| formula | case | theory | remark | proton-to-deuteron diffusion coefficient ratio at 100 °C | proton-to-deuteron diffusion coefficient ratio at 200 °C | proton-to-deuteron diffusion coefficient ratio at 300 °C | proton-to-deuteron diffusion coefficient ratio at 400 °C |
|---|---|---|---|---|---|---|---|
| low-density a-InGaZnO$_4$ (4.75 g/cm³) with interstitial H | 168-atom cell, configuration 3 | r²SCAN + transition-state theory | a learned potential made the glass; not checked against measurements | 3.6 | 2.4 | 2.1 | 1.9 |
| interstitial H in amorphous In-Ga-Zn-O with an In:Ga:Zn atomic ratio of 1:1:4 | 156-atom cell, configuration 1 | r²SCAN + transition-state theory | a learned potential made the glass; not checked against measurements | 2.9 | 2.1 | 1.8 | 1.6 |
| interstitial H in amorphous In-Ga-Zn-O with an In:Ga:Zn atomic ratio of 2:1:2 | 161-atom cell, configuration 6 | r²SCAN + transition-state theory | a learned potential made the glass; not checked against measurements | 3.0 | 2.1 | 1.8 | 1.6 |
| interstitial H in amorphous Ga-Zn oxide (Ga:Zn = 2:1) | 168-atom sample no. 5 | r²SCAN + transition-state theory | a learned potential made the glass; not checked against measurements | 1.1 | 1.2 | 1.2 | 1.3 |
| interstitial H in amorphous In-Ga-Zn-O with an In:Ga:Zn atomic ratio of 2:1:1 | 171-atom cell, configuration 4 | r²SCAN + transition-state theory | a learned potential made the glass; not checked against measurements | 2.3 | 2.1 | 1.9 | 1.8 |